Simulation summary

- SiO2 on Si(001) (model 4), model's 99 Si atoms bonded to four Si in the Si in a stack: PBEsol on HSE06 geometries (remark: atoms' shifts narrowly missed their lab check; one small model of the interface; the frozen core made Si's shifts 12% too large in test molecules) avg. initial-state Si 2p CLS vs. mean BE of interior Si -0.04 eV, initial-state Si 2p XPS shift (minimum, referenced to the average peak position inside the Si) -0.62 eV, maximum initial-state Si 2p CLS with respect to the Si-interior average 0.30 eV
- film of HfO2 on SiO2-covered Si(001), model's 2 Si atoms bonded to three Si and one H in the Si in a stack: PBEsol on HSE06 geometries (remark: atoms' shifts narrowly missed their lab check; one small model of the interface; the frozen core made Si's shifts 12% too large in test molecules) avg. initial-state Si 2p CLS vs. mean BE of interior Si -0.11 eV, initial-state Si 2p XPS shift (minimum, referenced to the average peak position inside the Si) -0.22 eV, maximum initial-state Si 2p CLS with respect to the Si-interior average -0.01 eV
- SiO2/4H-SiC (polar faces), model's 78 Si atoms bonded to four C in the 4H-SiC in a stack: PBEsol on HSE06 geometries (remark: atoms' shifts narrowly missed their lab check; one small model of the interface; the frozen core made Si's shifts 12% too large in test molecules) mean initial-state Si 2p binding-energy shift (relative to the mean line inside the 4H-SiC) -0.01 eV, lowest initial-state Si 2p binding-energy shift (relative to the mean line inside the 4H-SiC) -0.86 eV, highest initial-state Si 2p binding-energy shift (relative to the mean line inside the 4H-SiC) 0.23 eV